Computed values

compound; space group; case; functional; remark; result
W3MoTe8; Pm; -; PBE+D3(BJ); -; N(E) within ~0.4 eV of E_F 0.311 states/eV per atom
CaAs3; C2/m; -; TPSS; -; N(E) within ~0.4 eV of E_F 0.109 states/eV per atom
beta-diniobium nitride; -; -; RPBE; -; N(E) within ~0.4 eV of E_F 0.414 states/eV per atom
PdIr3Si4; Pm; -; PBEsol; -; N(E) within ~0.4 eV of E_F 0.237 states/eV per atom
PbSiGe2; Pmm2; Sb on the Pb site (SbPb), 1 in 8; PBEsol; -; N(E) within ~0.4 eV of E_F 0.153 states/eV per atom
NiIr; P4/mmm; -; PBE; -; "N(E) within ~0.4 eV of E_F 1.421 states/eV per atom; arithmetic mean of the Voigt and Reuss shear moduli 130.2 GPa; Hill Young's modulus E_H 337.2 GPa; Poisson's ratio (Hill) 0.295; longitudinal wave velocity of the polycrystalline aggregate 5.232 km/s; polycrystalline transverse sound velocity 2.824 km/s"
CaF2-type nickel disilicide; -; -; PBEsol; -; N(E) within ~0.4 eV of E_F 0.294 states/eV per atom
SnSi9C2; Cm; neutral C monovacancy (VC) (next to 4 Si), 36-atom cell; GFN1-xTB (tight binding); -; N(E) within ~0.4 eV of E_F 0.203 states/eV per atom
WMo2VS3O5; Cm; -; r²SCAN; doubtful; N(E) within ~0.4 eV of E_F 0.177 states/eV per atom
L10 NiFe; -; Mn on the Fe site (MnFe), 1 in 16; PBEsol; -; "N(E) within ~0.4 eV of E_F 0.862 states/eV per atom; near-E_F spin polarization -15.72 %; total spin magnetic moment of the cell 49.84 μ_B; maximum atom-resolved spin moment 2.581 μ_B"
MgAl2; P-3m1; neutral Al vacancy, 27-atom cell; r²SCAN; -; N(E) within ~0.4 eV of E_F 0.358 states/eV per atom
Ti4CoAl7; Pmmm; Zn substituting for Al (site 2 of 5), 14.3% Zn; r²SCAN; not the ground state; "N(E) within ~0.4 eV of E_F 0.518 states/eV per atom; near-E_F spin polarization -10.36 %; total spin magnetic moment of the cell 1.974 μ_B; maximum atom-resolved spin moment 1.653 μ_B"